DFT results

[DD-PBE0 on r²SCAN geometries] Cu interstitial in a-SrTiO3, charge +2, Fermi level at mid-gap, mean over cells' lowest sites (remark: not checked against measurements; a learned potential made the glass): formation energy with μ_Cu set to the energy of an isolated Cu atom = -2.79 eV
[PBEsol on r²SCAN geometries] an extra Cu atom in hydrogenated amorphous silicon carbonitride (SiCN:H) with 21% H, charge +2, Fermi level at mid-gap, mean over cells' lowest sites (remark: not checked against measurements; the glass is a bond-switching model; the guest binds to a flaw of the glass in some cells; an electronic state is unsure; the glass settled further in some cells): heat of solution relative to bulk Cu = 3.00 eV, formation energy with μ_Cu set to the energy of an isolated Cu atom = -1.08 eV
[PBEsol on r²SCAN geometries] tetragonal TiAl3 (I4/mmm, tetragonal), copper on the titanium site (Cu_Ti) (remark: not checked against measurements): defect formation energy of dissolved Cu, chemical potentials fixed by bulk Cu and bulk Ti = 2.00 eV
[rev-vdW-DF2 on r²SCAN+rVV10 geometries] hydrogenated amorphous silicon carbon nitride (SiCN:H) with 21 at.% H (model composition Si46N32C26H28), one HF molecule, at one cell's lowest site, centred 2.22 Å from the nearest atom of the undisturbed glass, closest contact H to N 1.60 Å (remark: not checked against measurements; the glass is a bond-switching model; for the intact gas, which may also react with the glass): binding energy of the dissolved species in the host (free gas as zero, negative if bound) = -0.72 eV
[PBE0-D3(BJ) on r²SCAN+rVV10 geometries] a-SiOC (9 at.% C, H-free, Si42C10O64 supercell), one NH3 molecule, at one cell's lowest site, centred 2.29 Å from the nearest atom of the undisturbed glass, closest contact N to Si 1.96 Å (remark: not checked against measurements; the glass is a bond-switching model; for the intact gas, which may also react with the glass): binding energy of the dissolved species in the host (free gas as zero, negative if bound) = -1.33 eV
[PBEsol on rescaled r²SCAN geometries] TiAl (P4/mmm), B trapped at a vacancy of Al, B next to 8 Ti and 4 Al, including the vacancy's formation, B taken from B2H6 with release of H2, removed Al referred to the pure element (remark: not checked against measurements; run without spin, though r2SCAN would give the crystal moments): solution energy without ZPE correction = 1.67 eV, energy of dissolution (r2SCAN ZPVE included) = 1.27 eV
[optB86b-vdW on r²SCAN geometries] orthorhombic Mo2C (Pbcn, orthorhombic), nickel on the molybdenum site (Ni_Mo) (remark: not checked against measurements): defect formation energy of dissolved Ni, chemical potentials fixed by bulk Ni and bulk Mo = 1.13 eV
[PBE0-D3(BJ) on r²SCAN+rVV10 geometries] organosilicate glass (SiCOH) with two methyl groups to three Si (modelled as Si27C18O45H54), one He atom, at one cell's lowest site, centred 2.96 Å from the nearest atom of the undisturbed glass, closest contact He to O 2.98 Å (remark: not checked against measurements; the glass is a bond-switching model): binding energy of the dissolved species in the host (free gas as zero, negative if bound) = -0.05 eV
[PBEsol on r²SCAN geometries] NiSi (Pnma), interstitial Mo (remark: not checked against measurements; it pushes an atom of Ni off its site): heat of solution of Mo from bulk molybdenum = 2.19 eV
[r²SCAN on r²SCAN+rVV10 geometries] amorphous HfO2, one H2O molecule, at one cell's lowest site, centred 0.93 Å from the nearest atom of the undisturbed glass, closest contact H to O 1.51 Å (remark: not checked against measurements; a learned potential made the glass; bonds of the glass change; for the intact gas, which may also react with the glass): binding energy of the dissolved species in the host (free gas as zero, negative if bound) = -0.07 eV
[r²SCAN+rVV10] Si4O5N2 in non-crystalline form, one CH4 molecule, at one cell's lowest site, centred 3.24 Å from the nearest atom of the undisturbed glass, closest contact H to O 2.46 Å (remark: not checked against measurements; a learned potential made the glass): binding energy of the dissolved species in the host (free gas as zero, negative if bound) = -0.32 eV, solution-energy zero-point correction ΔE_ZPE = 0.05 eV
[PBEsol on r²SCAN geometries] HfN (Fm-3m), Zn on Hf's site (remark: not checked against measurements): defect formation energy of dissolved Zn, chemical potentials fixed by bulk Zn and bulk Hf = 3.59 eV
[PBEsol on r²SCAN geometries] Mo interstitial in a-TiO2, charge +3, Fermi level at mid-gap, mean over cells' lowest sites (remark: not checked against measurements; a learned potential made the glass; this method may prefer other sites): heat of solution relative to bulk Mo = -2.47 eV, formation energy with μ_Mo set to the energy of an isolated Mo atom = -9.59 eV
[HSE06 on r²SCAN geometries] added indium atom in amorphous SiO2 with OH/Si = 1/6, charge 0, mean over cells' lowest sites (remark: not checked against measurements; the glass is a bond-switching model): formation energy with μ_In set to the energy of an isolated In atom = 0.00 eV
[PBE0-D3(BJ) on r²SCAN+rVV10 geometries] amorphous SiBCN (hydrogen content 8 at.%, cell composition Si28B24N54C8H10), one Kr atom, at one cell's lowest site, centred 3.08 Å from the nearest atom of the undisturbed glass, closest contact Kr to H 3.08 Å (remark: not checked against measurements; the glass is a bond-switching model): binding energy of the dissolved species in the host (free gas as zero, negative if bound) = -0.43 eV
[rev-vdW-DF2 on r²SCAN+rVV10 geometries] OH-containing amorphous SiO2 (OH/Si molar ratio 1/6, cell composition Si36O75H6), one triplet O2 molecule, at one cell's lowest site, centred 3.2 Å from the nearest atom of the undisturbed glass, closest contact O to O 3.13 Å (remark: not checked against measurements; the glass is a bond-switching model; the search can miss sites where the gas takes an electron or reacts): binding energy of the dissolved species in the host (free gas as zero, negative if bound) = -0.29 eV
[DD-PBE0 on r²SCAN geometries] an extra Co atom in amorphous HfSiO4, charge +3, Fermi level at mid-gap, mean over cells' lowest sites (remark: not checked against measurements; a learned potential made the glass): formation energy with μ_Co set to the energy of an isolated Co atom = -1.50 eV
[optB86b-vdW on r²SCAN geometries] W (Im-3m), Ni on W's site (remark: not checked against measurements): heat of solution of Ni from bulk nickel = 1.05 eV
[DD-PBE0 on r²SCAN geometries] an extra Tl atom in organosilicate glass (SiCOH) with CH2 as a quarter of its bridges, charge +3, Fermi level at mid-gap, mean over cells' lowest sites (remark: not checked against measurements; the glass is a bond-switching model): formation energy with μ_Tl set to the energy of an isolated Tl atom = 3.39 eV
[r²SCAN] Al interstitial in a-In2O3, charge +3, Fermi level at mid-gap, mean over cells' lowest sites (remark: not checked against measurements; a learned potential made the glass): heat of solution relative to bulk Al = -7.39 eV, formation energy with μ_Al set to the energy of an isolated Al atom = -10.98 eV
[HSE06 on r²SCAN geometries] isolated Na atom dissolved in sp²-bonded a-BN, charge +1, Fermi level at mid-gap, mean over cells' lowest sites (remark: not checked against measurements; the glass is a bond-switching model; the glass settled further in some cells): formation energy with μ_Na set to the energy of an isolated Na atom = -2.63 eV
[r²SCAN] an extra Sb atom in amorphous Ti42C17N41, relaxed from the largest voids, mean over sites (remark: not checked against measurements; a learned potential made the glass): heat of solution relative to bulk Sb = 1.63 eV
[r²SCAN] TiN (Fm-3m), Ni on N's site (remark: not checked against measurements): defect formation energy of dissolved Ni, chemical potentials set by bulk Ni and N2 = 5.61 eV
[HSE06 on r²SCAN geometries] one extra Ru atom in organosilicate glass (SiCOH) with a 1:1 methyl:Si ratio, charge -1, Fermi level at mid-gap, mean over cells' lowest sites (remark: not checked against measurements; the glass is a bond-switching model): formation energy with μ_Ru set to the energy of an isolated Ru atom = 0.45 eV